DFT results

1. Sc2SbTe (No. 123): OFR2 formation energy -1.2 eV per atom
2. HfNbW2N4 (No. 156): SevenNet-l3i5 (machine-learned potential) formation energy -0.7 eV per atom
3. Sc3Se2S2 (No. 12): HSE formation energy -2.1 eV per atom
4. ZrPdGeSi (No. 31): r²SCAN formation energy -0.6 eV per atom
5. Li3PS4 (P-43m): SevenNet-0 (machine-learned potential) formation energy -0.9 eV per atom
6. Mg3GeN3 (No. 148): r2SCAN+SOC formation energy -0.7 eV per atom
7. Li4CaAs2 (No. 166): PET-OMat-S+D3(BJ) (machine-learned potential) formation energy -0.9 eV per atom
8. Ba3S2Se (No. 164): GGA-PBEsol formation energy -2.1 eV per atom